Computed values

Si [Fd-3m], In on Si's site at the 90° Shockley partial, Burgers vector 1/6⟨112⟩, line along ⟨110⟩, glide plane (111), core structure: glide set, with the double-period reconstruction, one defect per 15.4 Å of line / r2SCAN (remark: this method missed its lab check) / binding energy to the dislocation (positive if they attract, Fermi level 0.07 eV above the valence band): 0.74 eV / binding energy to the dislocation (positive if they attract, Fermi level 0.59 eV above the valence band): 0.75 eV